Experiment gives BaSi2O5 (Pnma) a density of 3.73 g/cm³. We ran r²SCAN on barium disilicate (P21/c) and found that its mass density is 4.83 g cm⁻³ and its cohesion energy is 6.23 eV atom⁻¹.